Simulation summary

With DFT (PBEsol), we obtain for substitutional Mn on the Ta site in L12 Ir3Ta [Pm-3m] (substituted fraction x = 1/8) a N(E) within ~0.4 eV of EF of 0.525 states/eV per atom, a spin polarization P close to the Fermi level of 17.12 %, a net spin magnetization integrated over the cell of 3.178 μB and a highest spin magnetic moment among all atomic sites of 3.226 μB.
With optB88-vdW, we obtain for Ge4Si11C [Pm] a N(E) within ~0.4 eV of EF of 0.069 states/eV per atom.
Calculations on a neutral Pt-site vacancy (4-fold site) in Ca2Pt3NiSi4 (calcium platinum nickel silicide) [P-4m2] (calculated in a cell of 30 atoms) with AM05 yield a N(E) within ~0.4 eV of EF of 0.468 states/eV per atom.
Calculations on Co2Ni3 [I4/mmm] with DFT (PBEsol) (remark: doubtful: it relaxed to a cell whose proportions differ from the given one's by over 8%) yield a N(E) within ~0.4 eV of EF of 1.145 states/eV per atom, a spin polarization P close to the Fermi level of -66.28 %, a Voigt–Reuss–Hill shear modulus of 122.5 GPa, a VRH-averaged elastic modulus E of 313.3 GPa, an elastic modulus C11 of 448.1 GPa and an elastic modulus C12 of 84.78 GPa. In the lab, Co0.4Ni0.6 (alloy, Fm-3m) shows a Young's modulus of 199.07 GPa (film, electrodeposited).
With DFT (PBEsol), we obtain for Hf3GeN2 [P6_3/mmc] a N(E) within ~0.4 eV of EF of 0.304 states/eV per atom.
With HSE12s, we obtain for ScPtNiSn intermetallic [F-43m] a N(E) within ~0.4 eV of EF of 0.376 states/eV per atom.
With DFT (r2SCAN), we obtain for a neutral Hf-on-Pt antisite in HfPtSi2 [Pmn21] (32-atom cell) a N(E) within ~0.4 eV of EF of 0.315 states/eV per atom.
Calculations on substitutional Hf on the Zr site in ZrTaCo4 intermetallic [F-43m] (substituted fraction x = 1/4) with DFT (r2SCAN) yield a N(E) within ~0.4 eV of EF of 1.041 states/eV per atom, a spin polarization P close to the Fermi level of 3.35 %, a net spin magnetization integrated over the cell of 19.93 μB and a highest spin magnetic moment among all atomic sites of 1.448 μB.